{"formula": "gaseous bis(bis(trimethylsilyl)amido)germanium (Ge(hmds)2)", "case": "C atom (bonded to 3 H and Si; one of 12 alike), isolated molecule", "xc": "PBEsol ΔSCF on r2SCAN+rVV10 geometries", "core-level C 1s binding energy (from the vacuum level, calibrated to one measured line) [eV]": 289.39, "core-level C 1s binding-energy shift (relative to C bonded to 4 H in gaseous CH4) [eV]": -1.45}